DFT results

GaRb₃P₂ (#15) was studied in PET-OMat-S (machine-learned potential), where its incompressibility equals 12 GPa.
Within r2SCAN+D3(BJ)-ATM, MoHf₃N₄ (#65) is found to have an elastic Debye temperature θ_D of 539.8 K.